rhombohedral graphite (carbon), +1% uniaxial deformation along [0001]
functional: WC
calculated band gap: 0.00 eV
lab value: unstrained C (diamond, Fd-3m): band gap = 5.5 eV (298 K)

Ba5Cd (C2/m)
functional: PET-OMat-S (machine-learned potential)
bulk modulus: 10 GPa

Mg5SSeTe3 (R3m)
functional: DFT (r2SCAN)
volume: 29.7 Å³ per atom

Cl6KLiPb2 (R3)
functional: SevenNet-l3i5 (machine-learned potential)
bulk modulus: 18 GPa

GeI3 (R-3)
functional: BEEF-vdW
calculated band gap: 2.01 eV

PSb3Ti (Pm), +2% uniaxial deformation along [010]
functional: DFT-PBEsol
density of states within about 0.2 eV of the Fermi level: 0.703 states/eV per atom
uniaxial stress, positive in tension: 1.568 GPa

AsB3Ga5N7 (P3m1)
functional: hybrid DFT (HSE06)
remark: doubtful: it includes the strain energy of another functional's geometry
formation energy: -0.33 eV per atom

C18H8N4O2 (C2/m), at 2 GPa
functional: rVV10
remark: doubtful
electron effective mass: 1.21 electron masses

BaCrS2 (P4/nmm), -1.5% biaxial strain in the (001) plane
functional: PBEsol+DMFT
calculated band gap: 0.00 eV

Ca2Co7LuP3 (I-4m2)
functional: DFT-PBEsol
calculated band gap: 0.00 eV

Al2Cd3S5Se (R3)
functional: r2SCANh
calculated band gap: 3.04 eV

C7Ta6Zr (C2/m), ε_biax = +1% in the (001) plane
functional: PET-MAD-S 1.6 (machine-learned potential)
energy relative to the unstrained cell: 3.176 meV/atom
mean in-plane stress, positive in tension: 4.468 GPa

NbSi8W3 (Cmmm)
functional: rev-vdW-DF2
density of states within about 0.4 eV of the Fermi level: 0.214 states/eV per atom

Ag2InS2Se (Cc), ε_biax = +2% in the (001) plane
functional: DFT (r2SCAN)
energy relative to the unstrained cell: 4.632 meV/atom
mean in-plane stress, positive in tension: 1.586 GPa

InGaAl8As4P6 (Pm), +1.5% biaxial strain in the (001) plane
functional: evGW@r2SCAN
calculated band gap: 2.15 eV

As6Ga7P (R3m)
functional: r2SCAN+rVV10
hole mass (harmonic mean over directions): 0.142 m_e